DFT results

Cs2CuScCl6 (Fm-3m) was studied in hybrid DFT (HSE06), where its calculated bandgap energy equals 3.96 eV.

Ti6AlC2H (R3m) was studied in DFT (r2SCAN), where its atomic volume equals 13.2 Å^3/atom.

NaIr2Si2 (I4/mmm) was studied in DFT-PBEsol, where its electrical resistivity at 300 K equals 27.4 μΩ cm.

Within DFT (r2SCAN), SrLaBS4 (P2_1/m) is found to have an atomic volume of 22.1 Å^3/atom.

Within r²SCAN, of the electrons alone, at long wavelengths, BiMoSbO6 (Pca21) is found to have an index of refraction of 2.358 and a birefringence Δn of 0.125.

Within r²SCAN+rVV10, Sr2Ca3In2N3 (Cmmm) is found to have an atomic volume of 22.3 Å^3/atom.

BaSr2GeBr2 (P-3m1) was studied in hybrid DFT (HSE06), where its calculated minimum direct band gap equals 0.92 eV.

Within DFT (r2SCAN), LiNiZnGe (F-43m) is found to have a mass per unit volume of 6.87 g/cc, an energy relative to competing phases of 37 meV per atom, an E_coh per atom of 3.18 eV per atom and a DOS at EF of 0.27 per eV per atom.

Mo3Se2S4 (Amm2) was studied in r²SCAN+rVV10 with independent particles and HSE06's gap, at long wavelengths, where its long-wavelength birefringence in the independent-particle approximation equals 0.827 and its index of refraction n(λ → ∞) at the independent-particle level equals 3.31.

NaCuZrSe3 (Pnma) was studied in DFT (r2SCAN), where its calculated Kane energy EP of the lowest direct interband transition equals 0.00 eV.

Hg3O2(SO4) (R3m) was studied in r²SCAN+rVV10, where its calculated bandgap energy equals 1.21 eV.

H3AsO3 (R3c) was studied in hybrid DFT (HSE06), where its calculated bandgap energy equals 5.74 eV.

Within DFT (r2SCAN), Ba5Mg44P10 (Cmmm) is found to have a mass per unit volume of 2.51 g/cc, an energy relative to competing phases of 50 meV per atom, an E_coh per atom of 2.45 eV per atom and a DOS at EF of 0.26 per eV per atom.

KBH4 (F-43m) (start: r²SCAN) was studied in GW (G₀W₀@r²SCAN), where its calculated bandgap energy equals 9.82 eV.

Within DFT (r2SCAN), CaTl2 (P6_3/mmc) is found to have a mass per unit volume of 8.59 g/cc, an energy relative to competing phases of -3 meV per atom, an E_coh per atom of 2.45 eV per atom and a DOS at EF of 0.24 per eV per atom.

Ruddlesden-Popper Ba2ZrS4 was studied in DFT (r2SCAN), where its calculated Kane energy EP of the lowest direct interband transition equals 0.25 eV and its calculated absorption onset offset E_onset − Eg equals 0.33 eV.

Within isotropic Eliashberg theory in PBEsol, ThCo2B2C (I4/mmm) is found to have an isotropic Eliashberg Tc of 0.0 K.

Within DFT (r2SCAN), Li3UO4 (I4/mmm) is found to have a mass per unit volume of 6.42 g/cc, an energy relative to competing phases of -41 meV per atom and an E_coh per atom of 5.51 eV per atom.

Within DFT (r2SCAN), Sc2Pt (Pnma) is found to have a magnetization M of 0.00 μB/atom.

TcOsAl2 (P4/nmm) was studied in DFT (r2SCAN), where its atomic volume equals 13.8 Å^3/atom.

ZrSb2Se5 (C2/m) was studied in HSE06+D3, where its calculated minimum direct band gap equals 0.10 eV, its mass per unit volume equals 5.79 g/cc and its energy relative to competing phases equals 71 meV per atom.

Within DFT (r2SCAN), MgInBiH (P4/nmm) is found to have a magnetization M of 0.00 μB/atom.

NaHSO4·H2O (Cc) was studied in DFT (r2SCAN), where its maximum electromechanical coupling coefficient k_t² equals 5.2 %, its d33,max equals 9.7 pC/N, its highest longitudinal piezoelectric stress constant equals 0.37 C/m², its largest thin-film transverse piezoelectric coefficient e31,f equals 0.18 C/m², its largest g33 over all crystal orientations equals 173.4 mV m/N and its maximum energy harvesting figure of merit e31,f²/ε equals 0.9 GPa.

Ta2Si (I4/mcm) was studied in DFT-PBEsol, where its line resistivity at 8 nm linewidth and 300 K (square cross-section) equals 39.9 μΩ cm.